| Formula | Space group | expt. | Method | Remark | Bulk-to-shear modulus ratio | Longitudinal sound velocity [km s⁻¹] | vt [km s⁻¹] | Debye sound velocity vD [km s⁻¹] | θD [K] | Glass limit of κ_lat [W/m·K] |
|---|---|---|---|---|---|---|---|---|---|---|
| half-Heusler IrNbGe | - | - | r2SCAN | - | 2.45 | 5.36 | 2.75 | 3.09 | 351 | 0.88 |
| Co3Si4 | C2/m, #12 | - | r2SCAN | metallic, and in good metals electrons carry most of the heat | 2.23 | 7.05 | 3.74 | 4.18 | 538 | 1.5 |
| Ga2PdLu | Cmcm, #63 | - | r2SCAN | metallic, and in good metals electrons carry most of the heat | 1.99 | 4.37 | 2.40 | 2.68 | 306 | 0.75 |
| Ag2AsTeS4 | P1, #1 | - | r²SCAN+rVV10 | metallic, and in good metals electrons carry most of the heat | 3.36 | 2.96 | 1.37 | 1.54 | 157 | 0.37 |
| Pd4La2SrGe4 | Immm, #71 | - | r2SCAN | metallic, and in good metals electrons carry most of the heat | 2.96 | 4.20 | 2.03 | 2.28 | 244 | 0.59 |
| IrSF | R3m, #160 | - | r²SCAN+rVV10 | - | 1.93 | 3.46 | 1.92 | 2.14 | 254 | 0.65 |
| monazite-type CaSO4 | P21/c | CaSO4 (anhydrite, Cmcm): longitudinal speed of sound = 5.64 km/s (isotropic polycrystalline average), transverse speed of sound = 3.4 km/s | r2SCAN | - | 2.03 | 6.31 | 3.44 | 3.84 | 501 | 1.4 |
| Ir6RhV | P4/mmm, #123 | - | r2SCAN | metallic, and in good metals electrons carry most of the heat | 1.62 | 5.73 | 3.33 | 3.70 | 457 | 1.2 |
| Ga3Ir4MnLa2 | P-4m2, #115 | - | r2SCAN | metallic, and in good metals electrons carry most of the heat | 3.31 | 4.13 | 1.92 | 2.16 | 241 | 0.62 |
| Zr2BiO2 | I4/mmm, #139 | - | r2SCAN | metallic, and in good metals electrons carry most of the heat | 1.98 | 5.25 | 2.89 | 3.22 | 378 | 0.95 |
| CuH3IO6·H2O | P212121 | - | r²SCAN+rVV10 | - | 1.77 | 4.69 | 2.66 | 2.96 | 422 | 1.3 |
| Au4Si | I-42m, #121 | - | r2SCAN | metallic, and in good metals electrons carry most of the heat | 4.55 | 3.25 | 1.34 | 1.52 | 172 | 0.48 |
| C7H7ClO4 | P-1, #2 | - | r²SCAN+rVV10 | - | 2.19 | 3.72 | 1.98 | 2.22 | 308 | 0.93 |
| CrMnCoO4 | Imma, #74 | - | r²SCAN+U | - | 2.89 | 7.25 | 3.53 | 3.96 | 542 | 1.7 |
| SnInTi4N2 | P-6m2, #187 | - | r2SCAN | metallic, and in good metals electrons carry most of the heat | 1.78 | 6.34 | 3.60 | 4.00 | 491 | 1.3 |
| Ga4AgMg5 | P4/mmm, #123 | - | r2SCAN | metallic, and in good metals electrons carry most of the heat | 4.87 | 3.98 | 1.60 | 1.81 | 203 | 0.57 |